Calculated properties

crystal & case & functional & distance from the Li atom to its nearest neighbour, Ge (charge +1) [Å] & displacement of the Li atom from the lattice site (charge +1) [Å] & distance from the Li atom to its nearest neighbour, Ge (charge 0) [Å] & displacement of the Li atom from the lattice site (charge 0) [Å] \\
\hline
zinc-blende Ge$_{0.5}$Si$_{0.5}$ & Li substitutional on Ge & HSE06 & 2.49 & 2.28 & 2.50 & 2.26 \\